Relaxed structures from a DFT study of the reaction O-ZnMe* + H2O → O-Zn(OH)* + CH4 (co-reactant's ligand exchange; following O-H* + ZnMe2 → O-ZnMe* + CH4; the grafted Zn is bonded to one O and one OH of the surface) on hydroxylated wurtzite ZnO(0001), with 5.6 bridging OH per nm²

They can include metastable forms and reference structures, such as a clean host or a free molecule. Learned potentials proposed many of the starting structures, and made any amorphous part.

A slab (CH14O54Zn49), relaxed in r2SCAN+rVV10 with the first 54 atoms held:
118
Lattice="11.174 0 0 -5.587 9.677 0 0 0 27.5" pbc="T T F"
H 0.863 1.576 6
H 6.45 1.576 6
H 0.863 4.802 6
H 6.45 4.802 6
H 0.863 8.027 6
H 6.45 8.027 6
O 0.86 1.577 6.964
O 6.447 1.577 6.964
O 3.672 3.197 6.997
O 9.259 3.197 6.997
O 0.86 4.803 6.964
O 6.447 4.803 6.964
O -1.915 6.423 6.997
O 3.672 6.423 6.997
O 0.86 8.028 6.964
O 6.447 8.029 6.964
O -1.915 9.648 6.997
O 3.672 9.648 6.997
Zn 4.475 1.585 7.592
Zn 10.062 1.585 7.592
Zn 1.898 3.19 7.626
Zn 7.486 3.19 7.626
Zn -1.112 4.81 7.592
Zn 4.475 4.81 7.592
Zn -3.688 6.416 7.626
Zn 1.898 6.416 7.626
Zn -1.112 8.036 7.592
Zn 4.475 8.036 7.592
Zn -3.688 9.642 7.626
Zn 1.898 9.642 7.626
O 4.606 1.587 9.586
O 10.193 1.587 9.586
O 1.752 3.179 9.559
O 7.339 3.179 9.559
O -0.981 4.812 9.586
O 4.606 4.812 9.586
O 1.752 6.405 9.559
O 7.339 6.405 9.559
O -0.981 8.038 9.586
O 4.606 8.038 9.586
O -3.836 9.63 9.559
O 1.752 9.63 9.559
Zn 3.638 3.2 10.166
Zn 9.225 3.2 10.166
Zn -1.949 6.425 10.166
Zn 3.638 6.425 10.166
Zn -1.949 9.651 10.166
Zn 3.638 9.651 10.166
Zn 0.864 1.565 10.272
Zn 6.451 1.565 10.272
Zn 0.864 4.791 10.272
Zn 6.451 4.79 10.272
Zn 0.864 8.016 10.272
Zn 6.451 8.016 10.272
O 3.604 3.184 12.119
O 9.176 3.213 12.143
O -2.019 6.407 12.116
O 3.561 6.418 12.142
O -1.994 9.632 12.122
O 3.614 9.656 12.123
O 0.893 1.552 12.223
O 6.481 1.596 12.217
O 6.456 4.786 12.227
O 0.899 8.034 12.238
O 6.461 8.03 12.224
O 0.877 4.802 12.256
Zn 4.57 1.564 12.679
Zn 10.155 1.6 12.686
Zn -1.047 4.829 12.733
Zn 4.55 4.808 12.695
Zn -1.036 8.011 12.667
Zn 4.553 8.027 12.692
Zn 1.8 3.16 12.899
Zn 7.348 6.407 12.933
Zn 1.805 9.674 12.908
Zn 7.368 3.194 12.984
Zn 1.766 6.42 12.977
Zn -3.788 9.621 12.964
O 4.553 1.532 14.596
O 10.163 1.637 14.618
O 4.475 4.8 14.623
O -1.029 7.937 14.578
O 4.495 8.024 14.62
O -1.057 4.887 14.68
O 7.455 0.048 14.895
O 1.837 3.12 14.899
O 7.29 6.4 14.904
O 7.392 3.205 14.988
O -3.744 9.6 14.959
O 1.715 6.422 15.078
Zn 9.347 0.009 15.302
Zn 3.744 3.136 15.304
Zn -1.865 3.231 15.333
Zn -1.813 9.575 15.336
Zn 0.742 4.686 15.413
Zn 3.684 6.418 15.354
Zn -1.994 6.458 15.394
Zn 0.728 8.174 15.423
Zn 0.729 1.539 15.554
Zn 6.252 1.539 15.631
Zn 6.232 4.795 15.566
Zn 6.255 8.012 15.564
O 5.276 3.131 16.697
O -0.217 3.288 16.681
O 5.251 6.397 16.713
O -0.233 9.495 16.655
O 5.321 9.66 16.677
O -1.55 6.901 17.262
H 5.133 3.062 17.644
H -0.281 3.38 17.635
H 5.203 9.665 17.63
H 5.138 6.388 17.667
H -1.932 6.32 17.926
Zn -0.886 8.622 18.154
C -1.217 8.623 20.061
H -2.285 8.513 20.265
H -0.707 7.781 20.535
H -0.876 9.536 20.553

A slab (H12O55Zn49), relaxed in r2SCAN+rVV10 with the first 54 atoms held:
116
Lattice="11.174 0 0 -5.587 9.677 0 0 0 27.5" pbc="T T F"
H 0.863 1.576 6
H 6.45 1.576 6
H 0.863 4.802 6
H 6.45 4.802 6
H 0.863 8.027 6
H 6.45 8.027 6
O 0.86 1.577 6.964
O 6.447 1.577 6.964
O 3.672 3.197 6.997
O 9.259 3.197 6.997
O 0.86 4.803 6.964
O 6.447 4.803 6.964
O -1.915 6.423 6.997
O 3.672 6.423 6.997
O 0.86 8.028 6.964
O 6.447 8.029 6.964
O -1.915 9.648 6.997
O 3.672 9.648 6.997
Zn 4.475 1.585 7.592
Zn 10.062 1.585 7.592
Zn 1.898 3.19 7.626
Zn 7.486 3.19 7.626
Zn -1.112 4.81 7.592
Zn 4.475 4.81 7.592
Zn -3.688 6.416 7.626
Zn 1.898 6.416 7.626
Zn -1.112 8.036 7.592
Zn 4.475 8.036 7.592
Zn -3.688 9.642 7.626
Zn 1.898 9.642 7.626
O 4.606 1.587 9.586
O 10.193 1.587 9.586
O 1.752 3.179 9.559
O 7.339 3.179 9.559
O -0.981 4.812 9.586
O 4.606 4.812 9.586
O 1.752 6.405 9.559
O 7.339 6.405 9.559
O -0.981 8.038 9.586
O 4.606 8.038 9.586
O -3.836 9.63 9.559
O 1.752 9.63 9.559
Zn 3.638 3.2 10.166
Zn 9.225 3.2 10.166
Zn -1.949 6.425 10.166
Zn 3.638 6.425 10.166
Zn -1.949 9.651 10.166
Zn 3.638 9.651 10.166
Zn 0.864 1.565 10.272
Zn 6.451 1.565 10.272
Zn 0.864 4.791 10.272
Zn 6.451 4.79 10.272
Zn 0.864 8.016 10.272
Zn 6.451 8.016 10.272
O 3.624 3.164 12.128
O 9.172 3.235 12.145
O 3.562 6.392 12.141
O -1.984 6.457 12.149
O -1.985 9.627 12.142
O 3.645 9.659 12.108
O 0.876 1.591 12.199
O 6.478 1.613 12.206
O 6.469 4.781 12.228
O 0.877 8.024 12.248
O 6.434 7.981 12.202
O 0.88 4.79 12.258
Zn 4.588 1.556 12.73
Zn 10.145 1.619 12.69
Zn -1.043 4.84 12.737
Zn 4.564 4.79 12.705
Zn 4.535 8.011 12.691
Zn 7.401 0.002 12.838
Zn -1.021 8.043 12.814
Zn -3.846 9.615 12.827
Zn 1.823 3.16 12.907
Zn 7.366 6.396 12.93
Zn 7.371 3.186 13.013
Zn 1.767 6.413 12.965
O 10.164 1.688 14.616
O 4.508 4.755 14.635
O 4.458 7.994 14.618
O 4.614 1.465 14.663
O -1.028 4.941 14.693
O 7.533 0.086 14.763
O -0.997 8.087 14.789
O -3.962 9.584 14.772
O 1.891 3.102 14.906
O 7.33 6.4 14.909
O 7.41 3.208 15.009
O 1.738 6.404 15.051
Zn 3.493 0.015 15.23
Zn 9.388 0.029 15.269
Zn -1.857 3.275 15.345
Zn 3.701 6.366 15.342
Zn 3.798 3.088 15.363
Zn 0.78 4.672 15.404
Zn -1.962 6.492 15.405
Zn 0.722 1.562 15.542
Zn 6.221 7.976 15.507
Zn 0.927 8.213 15.47
Zn 6.262 4.763 15.583
Zn 6.321 1.429 15.751
O 5.317 3.084 16.733
O -0.195 3.308 16.671
O 5.287 6.368 16.7
O 5.358 9.665 16.685
O 0.588 9.432 16.984
O 3.12 0.251 17.248
O -1.629 6.866 17.375
H -3.36 9.59 17.388
Zn -1 8.688 17.485
H 10.692 0.027 17.612
H -0.25 3.428 17.623
H 5.118 2.978 17.667
H 5.152 6.376 17.651
H -2.353 6.627 17.96

A slab (H12O55Zn49), relaxed in r2SCAN+rVV10 with the first 54 atoms held:
116
Lattice="11.174 0 0 -5.587 9.677 0 0 0 27.5" pbc="T T F"
H 0.863 1.576 6
H 6.45 1.576 6
H 0.863 4.802 6
H 6.45 4.802 6
H 0.863 8.027 6
H 6.45 8.027 6
O 0.86 1.577 6.964
O 6.447 1.577 6.964
O 3.672 3.197 6.997
O 9.259 3.197 6.997
O 0.86 4.803 6.964
O 6.447 4.803 6.964
O -1.915 6.423 6.997
O 3.672 6.423 6.997
O 0.86 8.028 6.964
O 6.447 8.029 6.964
O -1.915 9.648 6.997
O 3.672 9.648 6.997
Zn 4.475 1.585 7.592
Zn 10.062 1.585 7.592
Zn 1.898 3.19 7.626
Zn 7.486 3.19 7.626
Zn -1.112 4.81 7.592
Zn 4.475 4.81 7.592
Zn -3.688 6.416 7.626
Zn 1.898 6.416 7.626
Zn -1.112 8.036 7.592
Zn 4.475 8.036 7.592
Zn -3.688 9.642 7.626
Zn 1.898 9.642 7.626
O 4.606 1.587 9.586
O 10.193 1.587 9.586
O 1.752 3.179 9.559
O 7.339 3.179 9.559
O -0.981 4.812 9.586
O 4.606 4.812 9.586
O 1.752 6.405 9.559
O 7.339 6.405 9.559
O -0.981 8.038 9.586
O 4.606 8.038 9.586
O -3.836 9.63 9.559
O 1.752 9.63 9.559
Zn 3.638 3.2 10.166
Zn 9.225 3.2 10.166
Zn -1.949 6.425 10.166
Zn 3.638 6.425 10.166
Zn -1.949 9.651 10.166
Zn 3.638 9.651 10.166
Zn 0.864 1.565 10.272
Zn 6.451 1.565 10.272
Zn 0.864 4.791 10.272
Zn 6.451 4.79 10.272
Zn 0.864 8.016 10.272
Zn 6.451 8.016 10.272
O 3.597 3.198 12.106
O 9.171 3.225 12.146
O 3.598 6.416 12.118
O -1.986 6.459 12.149
O -1.983 9.609 12.133
O 3.583 9.664 12.133
O 0.878 1.541 12.217
O 6.492 1.597 12.214
O 0.855 4.76 12.235
O 6.482 4.786 12.218
O 6.443 8.027 12.218
O 0.892 8.031 12.26
Zn 4.569 1.571 12.635
Zn 10.139 1.604 12.684
Zn -1.059 4.838 12.739
Zn 4.575 4.802 12.678
Zn 4.54 8.043 12.698
Zn -1.014 8.041 12.816
Zn 1.803 3.138 12.891
Zn 1.79 6.373 12.873
Zn 7.352 6.416 12.916
Zn -3.792 9.613 12.942
Zn 7.368 0.004 12.95
Zn 7.365 3.19 13.007
O 4.546 1.587 14.528
O 10.128 1.653 14.617
O 4.536 4.806 14.593
O 4.449 8.057 14.626
O -1.054 4.922 14.699
O -0.935 8.039 14.789
O 1.844 3.073 14.885
O 1.807 6.259 14.883
O 7.306 6.435 14.885
O -3.793 9.592 14.928
O 7.378 0.049 14.977
O 7.388 3.21 15.004
Zn 9.301 0.04 15.317
Zn 3.75 3.175 15.294
Zn 9.293 3.256 15.343
Zn 3.721 6.394 15.329
Zn 3.681 0.065 15.399
Zn 0.765 4.644 15.369
Zn -2 6.492 15.38
Zn 0.965 7.979 15.368
Zn 0.701 1.531 15.538
Zn 6.261 4.813 15.582
Zn 6.224 8.022 15.562
Zn 6.14 1.554 15.701
O 10.873 0.015 16.681
O 5.247 3.242 16.69
O -0.226 3.304 16.678
O 5.278 6.437 16.684
O 4.819 0.425 16.967
O -1.765 6.788 17.378
O 1.149 7.65 17.374
Zn -0.681 8.358 17.478
H 10.789 0.029 17.638
H 5.055 2.966 17.591
H -0.237 3.327 17.639
H 5.165 6.403 17.637
H 1.761 8.305 17.726
H -1.321 6.038 17.787

A slab (H12O55Zn49), relaxed in r2SCAN+rVV10 with the first 54 atoms held:
116
Lattice="11.174 0 0 -5.587 9.677 0 0 0 27.5" pbc="T T F"
H 0.863 1.576 6
H 6.45 1.576 6
H 0.863 4.802 6
H 6.45 4.802 6
H 0.863 8.027 6
H 6.45 8.027 6
O 0.86 1.577 6.964
O 6.447 1.577 6.964
O 3.672 3.197 6.997
O 9.259 3.197 6.997
O 0.86 4.803 6.964
O 6.447 4.803 6.964
O -1.915 6.423 6.997
O 3.672 6.423 6.997
O 0.86 8.028 6.964
O 6.447 8.029 6.964
O -1.915 9.648 6.997
O 3.672 9.648 6.997
Zn 4.475 1.585 7.592
Zn 10.062 1.585 7.592
Zn 1.898 3.19 7.626
Zn 7.486 3.19 7.626
Zn -1.112 4.81 7.592
Zn 4.475 4.81 7.592
Zn -3.688 6.416 7.626
Zn 1.898 6.416 7.626
Zn -1.112 8.036 7.592
Zn 4.475 8.036 7.592
Zn -3.688 9.642 7.626
Zn 1.898 9.642 7.626
O 4.606 1.587 9.586
O 10.193 1.587 9.586
O 1.752 3.179 9.559
O 7.339 3.179 9.559
O -0.981 4.812 9.586
O 4.606 4.812 9.586
O 1.752 6.405 9.559
O 7.339 6.405 9.559
O -0.981 8.038 9.586
O 4.606 8.038 9.586
O -3.836 9.63 9.559
O 1.752 9.63 9.559
Zn 3.638 3.2 10.166
Zn 9.225 3.2 10.166
Zn -1.949 6.425 10.166
Zn 3.638 6.425 10.166
Zn -1.949 9.651 10.166
Zn 3.638 9.651 10.166
Zn 0.864 1.565 10.272
Zn 6.451 1.565 10.272
Zn 0.864 4.791 10.272
Zn 6.451 4.79 10.272
Zn 0.864 8.016 10.272
Zn 6.451 8.016 10.272
O 3.588 3.153 12.141
O 9.207 3.214 12.137
O -2.014 6.377 12.12
O 3.581 6.408 12.131
O -1.993 9.619 12.128
O 3.599 9.659 12.12
O 0.915 1.565 12.233
O 6.461 1.614 12.235
O 0.893 4.794 12.239
O 6.434 4.79 12.206
O 0.887 8.045 12.24
O 6.456 8.077 12.213
Zn 4.546 1.541 12.732
Zn 10.175 1.588 12.674
Zn 4.532 4.781 12.696
Zn -1.049 7.998 12.675
Zn 4.55 8.029 12.682
Zn -1.004 4.818 12.769
Zn 7.319 6.43 12.849
Zn 7.383 0.004 12.889
Zn 7.398 3.228 12.919
Zn 1.785 3.181 12.975
Zn 1.774 6.411 12.955
Zn -3.774 9.639 13.01
O 10.165 1.585 14.596
O 4.469 4.735 14.625
O -1.068 7.849 14.588
O 4.481 8.023 14.604
O 4.559 1.427 14.679
O -0.986 4.844 14.719
O 7.201 6.427 14.799
O 7.41 0.099 14.913
O 7.442 3.293 14.919
O 1.822 3.16 14.986
O 1.766 6.472 14.963
O -3.718 9.607 15.009
Zn -2.108 6.335 15.244
Zn 3.732 3.078 15.328
Zn -1.822 3.187 15.334
Zn 3.693 6.391 15.298
Zn 0.756 8.165 15.343
Zn 3.74 9.666 15.303
Zn 6.349 1.699 15.443
Zn -1.787 9.465 15.488
Zn 0.715 1.534 15.597
Zn 6.224 4.833 15.551
Zn 6.237 8.024 15.565
Zn 0.752 4.754 15.687
O -0.317 3.07 16.724
O 5.353 3.085 16.667
O 5.247 6.372 16.681
O 5.284 9.6 16.681
O -0.347 9.005 16.864
O -2.216 6.319 17.282
O 0.643 5.763 17.528
Zn -0.566 7.283 17.468
H 5.265 2.939 17.613
H -2.066 5.419 17.593
H 5.184 6.35 17.639
H 5.175 9.62 17.635
H -0.325 3.232 17.671
H 1.537 6.036 17.755

A slab (H12O55Zn49), relaxed in r2SCAN+rVV10 with the first 54 atoms held:
116
Lattice="11.174 0 0 -5.587 9.677 0 0 0 27.5" pbc="T T F"
H 0.863 1.576 6
H 6.45 1.576 6
H 0.863 4.802 6
H 6.45 4.802 6
H 0.863 8.027 6
H 6.45 8.027 6
O 0.86 1.577 6.964
O 6.447 1.577 6.964
O 3.672 3.197 6.997
O 9.259 3.197 6.997
O 0.86 4.803 6.964
O 6.447 4.803 6.964
O -1.915 6.423 6.997
O 3.672 6.423 6.997
O 0.86 8.028 6.964
O 6.447 8.029 6.964
O -1.915 9.648 6.997
O 3.672 9.648 6.997
Zn 4.475 1.585 7.592
Zn 10.062 1.585 7.592
Zn 1.898 3.19 7.626
Zn 7.486 3.19 7.626
Zn -1.112 4.81 7.592
Zn 4.475 4.81 7.592
Zn -3.688 6.416 7.626
Zn 1.898 6.416 7.626
Zn -1.112 8.036 7.592
Zn 4.475 8.036 7.592
Zn -3.688 9.642 7.626
Zn 1.898 9.642 7.626
O 4.606 1.587 9.586
O 10.193 1.587 9.586
O 1.752 3.179 9.559
O 7.339 3.179 9.559
O -0.981 4.812 9.586
O 4.606 4.812 9.586
O 1.752 6.405 9.559
O 7.339 6.405 9.559
O -0.981 8.038 9.586
O 4.606 8.038 9.586
O -3.836 9.63 9.559
O 1.752 9.63 9.559
Zn 3.638 3.2 10.166
Zn 9.225 3.2 10.166
Zn -1.949 6.425 10.166
Zn 3.638 6.425 10.166
Zn -1.949 9.651 10.166
Zn 3.638 9.651 10.166
Zn 0.864 1.565 10.272
Zn 6.451 1.565 10.272
Zn 0.864 4.791 10.272
Zn 6.451 4.79 10.272
Zn 0.864 8.016 10.272
Zn 6.451 8.016 10.272
O 3.594 3.196 12.107
O 9.169 3.226 12.144
O 3.598 6.419 12.119
O -1.986 6.461 12.148
O -1.982 9.608 12.135
O 3.583 9.666 12.134
O 0.878 1.54 12.22
O 6.49 1.596 12.214
O 0.857 4.76 12.234
O 6.48 4.784 12.219
O 6.443 8.024 12.218
O 0.891 8.031 12.26
Zn 4.569 1.57 12.636
Zn 10.139 1.607 12.684
Zn -1.058 4.838 12.73
Zn 4.572 4.802 12.677
Zn 4.54 8.046 12.699
Zn -1.014 8.04 12.82
Zn 1.801 3.138 12.895
Zn 1.791 6.374 12.876
Zn 7.352 6.412 12.914
Zn -3.792 9.61 12.938
Zn 7.367 0.004 12.951
Zn 7.363 3.189 13.008
O 4.541 1.593 14.529
O 10.126 1.664 14.618
O 4.533 4.808 14.594
O 4.447 8.066 14.628
O -1.057 4.925 14.686
O -0.935 8.041 14.794
O 1.834 3.073 14.894
O 1.806 6.256 14.885
O 7.303 6.431 14.883
O -3.793 9.584 14.923
O 7.376 0.051 14.978
O 7.386 3.209 15.006
Zn 9.299 0.05 15.318
Zn 3.743 3.179 15.296
Zn 3.72 6.4 15.332
Zn 3.68 0.069 15.398
Zn -1.883 3.265 15.351
Zn 0.756 4.647 15.374
Zn -2.003 6.49 15.377
Zn 0.97 7.979 15.37
Zn 0.702 1.524 15.53
Zn 6.26 4.814 15.579
Zn 6.224 8.021 15.556
Zn 6.136 1.561 15.701
O 10.875 0.034 16.681
O 5.244 3.248 16.692
O -0.252 3.341 16.687
O 5.277 6.448 16.684
O 4.815 0.43 16.969
O -1.776 6.788 17.376
O 1.134 7.642 17.375
Zn -0.693 8.359 17.466
H 10.797 0.067 17.637
H 5.057 2.976 17.595
H -0.273 3.378 17.647
H 5.168 6.421 17.638
H 1.747 8.288 17.74
H -1.32 6.043 17.782

A slab (H12O55Zn49), relaxed in r2SCAN+rVV10 with the first 54 atoms held:
116
Lattice="11.174 0 0 -5.587 9.677 0 0 0 27.5" pbc="T T F"
H 0.863 1.576 6
H 6.45 1.576 6
H 0.863 4.802 6
H 6.45 4.802 6
H 0.863 8.027 6
H 6.45 8.027 6
O 0.86 1.577 6.964
O 6.447 1.577 6.964
O 3.672 3.197 6.997
O 9.259 3.197 6.997
O 0.86 4.803 6.964
O 6.447 4.803 6.964
O -1.915 6.423 6.997
O 3.672 6.423 6.997
O 0.86 8.028 6.964
O 6.447 8.029 6.964
O -1.915 9.648 6.997
O 3.672 9.648 6.997
Zn 4.475 1.585 7.592
Zn 10.062 1.585 7.592
Zn 1.898 3.19 7.626
Zn 7.486 3.19 7.626
Zn -1.112 4.81 7.592
Zn 4.475 4.81 7.592
Zn -3.688 6.416 7.626
Zn 1.898 6.416 7.626
Zn -1.112 8.036 7.592
Zn 4.475 8.036 7.592
Zn -3.688 9.642 7.626
Zn 1.898 9.642 7.626
O 4.606 1.587 9.586
O 10.193 1.587 9.586
O 1.752 3.179 9.559
O 7.339 3.179 9.559
O -0.981 4.812 9.586
O 4.606 4.812 9.586
O 1.752 6.405 9.559
O 7.339 6.405 9.559
O -0.981 8.038 9.586
O 4.606 8.038 9.586
O -3.836 9.63 9.559
O 1.752 9.63 9.559
Zn 3.638 3.2 10.166
Zn 9.225 3.2 10.166
Zn -1.949 6.425 10.166
Zn 3.638 6.425 10.166
Zn -1.949 9.651 10.166
Zn 3.638 9.651 10.166
Zn 0.864 1.565 10.272
Zn 6.451 1.565 10.272
Zn 0.864 4.791 10.272
Zn 6.451 4.79 10.272
Zn 0.864 8.016 10.272
Zn 6.451 8.016 10.272
O 3.586 3.145 12.146
O 9.209 3.206 12.133
O -2.013 6.362 12.121
O 3.596 6.401 12.124
O -1.995 9.617 12.13
O 3.59 9.652 12.117
O 0.91 1.569 12.234
O 6.456 1.621 12.24
O 0.896 4.804 12.246
O 6.436 4.79 12.208
O 0.879 8.059 12.232
O 6.464 8.084 12.215
Zn 4.545 1.535 12.746
Zn 10.169 1.58 12.68
Zn 4.536 4.771 12.702
Zn -1.055 7.99 12.671
Zn 4.554 8.03 12.667
Zn -1.006 4.801 12.778
Zn 7.319 6.431 12.85
Zn 7.378 0.011 12.896
Zn 7.408 3.231 12.927
Zn 1.788 6.438 12.917
Zn 1.782 3.18 12.97
Zn -3.773 9.652 13.016
O 10.149 1.55 14.594
O 4.46 4.711 14.63
O -1.082 7.814 14.579
O 4.484 8.01 14.586
O 4.544 1.402 14.699
O -0.963 4.791 14.733
O 7.193 6.434 14.803
O 7.389 0.103 14.92
O 7.458 3.3 14.922
O 1.806 6.538 14.921
O 1.794 3.179 14.997
O -3.729 9.639 15.024
Zn -2.107 6.277 15.241
Zn 3.715 3.059 15.346
Zn 3.726 6.383 15.315
Zn 3.72 9.637 15.306
Zn 6.349 1.719 15.427
Zn -1.807 3.158 15.414
Zn 0.733 8.174 15.361
Zn 0.858 4.87 15.527
Zn 6.236 8.056 15.514
Zn -1.791 9.424 15.504
Zn 0.679 1.56 15.617
Zn 6.227 4.819 15.557
O 5.341 3.07 16.668
O 5.268 6.341 16.703
O 5.24 9.527 16.702
O -0.441 2.883 16.882
O -0.387 8.879 16.897
O -2.288 6.22 17.263
O 0.528 5.566 17.389
Zn -0.582 7.128 17.446
H -3.09 6.696 17.503
H -0.744 2.367 17.635
H 5.271 2.927 17.615
H 5.068 6.224 17.636
H 5.108 9.36 17.639
H 0.013 4.802 17.697
